When CaPuBr6 (R-3, no. 148) is calculated with r2SCAN+rVV10, the mh* (ab plane) is 5.1 m₀ and the hole effective mass along c is 1.1 m₀.
We ran r2SCAN+rVV10 on ordered Hf0.75Ti0.25Se2 (R-3m, no. 166) and found that its mh* (ab plane) is 0.20 m₀ and its hole effective mass along c is 3.5 m₀.
We ran r2SCAN+rVV10 on CaMg2SnCl8 (P2/m, no. 10) and found that its effective mass of holes in a direction inclined at 2° to [10−1] is 0.54 m₀, its hole effective mass along the b axis is 1.6 m₀ and its effective mass of holes in a direction inclined at 5° to [101] is 12 m₀.
When Li2CrV(P2O7)2 (P1) is calculated with r2SCAN+U, the mh at 2° to [100] is 5.0 m₀.
When C30H26CuN4O4 (P-1, no. 2) is calculated with r2SCAN+rVV10, the hole effective mass at 7° from the b axis is 17 m₀.
We ran r2SCAN+rVV10 on Sb2SeS2 (R-3m, no. 166) and found that its mh* (ab plane) is 0.60 m₀ and its hole effective mass along c is 0.51 m₀.
When ordered CdSn0.5Si0.5P2 (I-4, no. 82) is calculated with r2SCAN, the mh* (ab plane) is 0.63 m₀ and the hole effective mass along c is 0.51 m₀.
When ordered Sr0.5Ca0.5Te2 (P4/nbm, no. 125) is calculated with r2SCAN+rVV10, the mh* (ab plane) is 0.25 m₀ and the hole effective mass along c is 1.5 m₀.
When Sr2(CN2)BrCl (Cm) is calculated with r2SCAN, the mh at 3° to [100] is 1.2 m₀, the hole effective mass along the b axis is 6.7 m₀ and the hole effective mass at 3° from the normal to the ab plane is 24 m₀.
When BrF3 (Cmc21, no. 36) is calculated with r2SCAN+rVV10, the hole effective mass along c is 1.6 m₀, the hole mass along the a-axis is 2.1 m₀ and the hole effective mass along the b axis is 2.2 m₀.
When Li2YPO (P4/mmm, no. 123) is calculated with r2SCAN, the mh* (ab plane) is 0.12 m₀.
When Be4(P2S6)3 (C2/m, no. 12) is calculated with r2SCAN+rVV10, the hole effective mass along the b axis is 0.82 m₀, the effective mass of holes in a direction inclined at 19° to [101] is 3.8 m₀ and the effective mass of holes in a direction inclined at 31° to [10−1] is 17 m₀.
When Sr2Mg(OH)6 (P21/c, no. 14) is calculated with r2SCAN, the hole effective mass at 18° from the normal to the bc plane is 3.0 m₀, the hole effective mass along the b axis is 5.2 m₀ and the hole effective mass at 18° from the c axis is 14 m₀.
We ran r2SCAN on CaUO2(SeO3)2 (P-1, no. 2) and found that its effective mass of holes in a direction inclined at 22° to [110] is 4.1 m₀, its effective mass of holes in a direction inclined at 21° to [111] is 12 m₀ and its effective mass of holes in a direction inclined at 22° to [1−10] is 20 m₀.
When InB4O7 (Pmn21, no. 31) is calculated with r2SCAN, the hole mass along the a-axis is 7.1 m₀, the hole effective mass along the b axis is 13 m₀ and the hole effective mass along c is 15 m₀.
We ran r2SCAN on LaTaO3(TeO3) (P-1) and found that its hole effective mass at 7° from the normal to the ab plane is 3.5 m₀ and its effective mass of holes in a direction inclined at 20° to [1−10] is 29 m₀.